[r2SCAN+rVV10] P6422 TaSi2(0001) on Fm-3m ZrO2(111): smallest cross-interface atomic separation = 1.74 angstrom, interfacial dipole energy = 0.105 eV
[r2SCAN+rVV10 with HSE06 band edges] Pd2B(010) contact to HfSiO4(110) (remark: this method failed a lab check: a barrier's change between two metals on one substrate): electron injection barrier = 2.14 eV, hole injection barrier = 5.15 eV
[r2SCAN+rVV10 with HSE06 band edges] Fm-3m SrSe(100) on I4/mmm Ba2SnO4(001): hole barrier from SrSe into Ba2SnO4 = 1.00 eV, electron barrier from Ba2SnO4 into SrSe = -0.478 eV
[r2SCAN+rVV10 with HSE06 band edges] P63mc BeO(10-10) on I-42d MgSiAs2(110): hole barrier from BeO into MgSiAs2 = -3.80 eV, electron barrier from MgSiAs2 into BeO = 4.04 eV
[r2SCAN+rVV10] K2SnCl6(110) deposited on PbS(110): separation work = 0.147 J/m², smallest cross-interface atomic separation = 3.15 angstrom, interfacial dipole energy = 0.0151 eV
[r2SCAN+rVV10] PtO2(010) deposited on hexagonal MoTe2(0001): separation work = 0.511 J/m², smallest cross-interface atomic separation = 3.00 angstrom, interfacial dipole energy = 2.40 eV
[r2SCAN+rVV10] BAs(111)B deposited on Pr2O2S(0001): separation work = 1.15 J/m², smallest cross-interface atomic separation = 1.33 angstrom, interfacial dipole energy = 2.42 eV
[r2SCAN+rVV10] Au(110) deposited on BaCu2S2(101): smallest cross-interface atomic separation = 2.51 angstrom, interfacial dipole energy = 0.678 eV